{"formula": "Ca2SiS8O28", "sg": "P21/c", "xc": "HSE06", "computed minimum direct band gap [eV]": 7.29, "computed SOC-corrected band gap [eV]": 7.29}
{"formula": "C19H16N2OS", "sg": "P1", "xc": "r²SCAN+rVV10", "bulk elastic modulus [GPa]": 12}
{"formula": "MgNiPdF6", "sg": "P42nm", "xc": "r²SCAN+U shifted to the HSE06 gap", "ordinary index no at 589 nm (E ⊥ c)": 1.56, "refractive index n in the crystallographic c direction at λ = 589 nm": 1.60}
{"formula": "Cs2AgGdCl6", "sg": "Fm-3m", "xc": "r²SCAN+rVV10 shifted to the HSE06 gap", "E_onset (direct absorption, α = 10/μm) [eV]": 6.54, "α_dir(589 nm) [per μm]": 0.00, "ideal PCE at 0.5 μm absorber thickness (direct transitions only) [%]": 0.0}
{"formula": "Au3InSn2", "sg": "I4/mmm", "xc": "r²SCAN", "imaginary part of the interband dielectric function at 0.5 eV": 59, "imaginary part of the interband dielectric function at 0.75 eV": 35, "imaginary part of the interband dielectric function at 1 eV": 25, "imaginary part of the interband dielectric function at 1.25 eV": 21, "imaginary part of the interband dielectric function at 1.5 eV": 24, "imaginary part of the interband dielectric function at 2 eV": 19}
{"formula": "YZrTe4", "sg": "P2/m", "xc": "r²SCAN+rVV10", "DOS(EF) (with SOC) [per eV per atom]": 0.39}
{"formula": "TiW2", "sg": "P-3m1", "xc": "r²SCAN", "first-neighbor distance r(W–W) [Å]": 2.71, "first-neighbor distance r(Ti–Ti) [Å]": 2.74}
{"formula": "MnSn2SbTe5", "sg": "Cmc21", "xc": "r²SCAN+rVV10 shifted to the HSE06 gap", "computed absorption onset energy minus bandgap [eV]": 0.34, "E_onset (direct absorption, α = 10/μm) [eV]": 0.74, "α_dir(589 nm) [per μm]": 71, "ideal PCE at 0.5 μm absorber thickness (direct transitions only) [%]": 0.3}
{"formula": "CaTi4(PO4)6", "sg": "R-3", "xc": "r²SCAN + SOC", "r2SCAN Eg w/ SOC [eV]": 3.34}
{"formula": "YAuGa", "sg": "Pnma", "xc": "r²SCAN", "spectral reflectance R(λ) at 450 nm [%]": 41, "spectral reflectance R(λ) at 550 nm [%]": 48, "spectral reflectance R(λ) at 633 nm [%]": 52, "spectral reflectance R(λ) at 650 nm [%]": 54}
{"formula": "GdH3", "sg": "P-3c1", "xc": "r²SCAN", "bulk elastic modulus [GPa]": 78, "experiment": "bulk modulus = 80 GPa (hcp, pressure derivative fixed at 4, X-ray compression)"}
{"formula": "InAtBr2", "sg": "C2/m", "xc": "r²SCAN+rVV10", "effective electron mass at 3° to the [101] direction [m0]": 0.22, "effective electron mass at 3° to the [10−1] direction [m0]": 0.40, "effective electron mass in the b direction [m0]": 0.46}